| Crystal | Space group | Case | Functional | Remark | Result | experimental value |
|---|---|---|---|---|---|---|
| RuFe | #166 | - | PET-OMat-S (machine-learned potential) | not the ground state | Debye temperature from elastic constants 434.5 K | - |
| CuFe | #187 | -2% (10-10) biaxial strain | PBEsol | - | volume 11.0 A^3/atom | - |
| ordered Mg0.25Cd0.75O | #8 | at a pressure of 5 GPa | PBEsol | - | calculated energy band gap 0.26 eV | - |
| Al2PBi | #156 | +2.4% biaxial strain in (11-20), no Poisson relaxation | PBEsol | - | ⟨d_NN⟩ 2.517 Å; shortest P–neighbor distance in the first coordination shell 2.401 Å; largest P–ligand distance in the first coordination shell 2.549 Å | - |
| ZnIn2S4 | - | 2D form, uniaxial strain of +1.5% parallel to the shortest primitive vector | PET-OMat-S (machine-learned potential) | - | ΔE vs. the undeformed cell 0.873 meV/atom; uniaxial membrane stress (negative in compression) 1.089 N/m | - |
| ordered Hf0.5Ti0.5S2 | #164 | -2% (0001) biaxial strain | PBE+D3(BJ) | doubtful: the gap is so narrow that the bands may be crossed or inverted | calculated energy band gap 0.04 eV | - |
| γ-GaSe | R3m | +1.5% biaxial strain in the (0001) plane | rVV10 | without LO-TO splitting | maximum zone-center phonon frequency (no LO-TO splitting) 281 cm⁻¹ | unstrained GaSe (γ, R3m): highest zone-centre phonon = 307.4 cm⁻¹ (single crystal, 298 K, A1 mode, Raman scattering) |
| Sn3N2P2 | #11 | - | PBEsol | - | E_f 0.27 eV atom⁻¹ | - |